[DFT-r2SCAN] Pd₅Pb₃ (101) (space group Pmmn, orthorhombic): work function φ = 4.25 eV
[DFT-r2SCAN] Zr₂TaN₄ (space group C2/m, monoclinic): mass density = 7.87 g/cc, atomisation energy per atom = 7.12 eV atom⁻¹, electronic density of states at the Fermi level N(EF) = 0.152 per eV per atom
[DFT-r2SCAN] Li₄BiInO₆ (space group P2/c, monoclinic): compression modulus = 97 GPa
[DFT-r2SCAN] Tc₃C (space group P6̄m2, hexagonal), slab: large: difference in adsorption energies (N minus O) at the r²SCAN level = -0.30 eV